DFT results

We ran r2SCAN on mode I cleavage on (100) in ZnTe (F-43m) (cleaved between atomic layers 1.53 Å apart, one surface Zn-terminated and the other Te-terminated) and found that its number of broken bonds per unit area is 10.7 per nm² and its elastic stiffness C′_33 (x′_3 along the plane normal) is 72 GPa. We ran r2SCAN on mode I cleavage on (101) in TiO2 (I41/amd) (anatase structure, cleaved between atomic planes 1.18 Å apart, O-terminated on both faces) and found that its number of broken bonds per unit area is 10.3 per nm² and its elastic stiffness C′_33 (x′_3 along the plane normal) is 335 GPa.